Simulation summary

## bixbyite indium(III) oxide, Pd dopant on an In site (Pd(In)), charge 0, spin 1/2, on the In site with 6 O at a mean 2.18 Å, about Ci symmetry, nucleus: In with 6 O at 2.13 to 2.23 Å, 3.32 Å from the atom with the most spin, mean of 2 alike
PBEsol on HSE06 geometries results
remark: rough, as it's sensitive to the k-mesh; the isotropic part lacks core polarization
indium-115 isotropic HFC constant: -10.3 MHz
anisotropic ¹¹⁵In hyperfine interaction constant b (A∥ = a + 2b): 0.15 MHz